DFT results

LiTiIrSi [F4̄3m], neutral vacancy on the Si sublattice (V_{Si}), cell size N_atoms = 64 / optB88-vdW / net spin magnetization integrated over the cell: 1.946 Bohr magnetons / maximum site-projected spin moment: 0.127 Bohr magnetons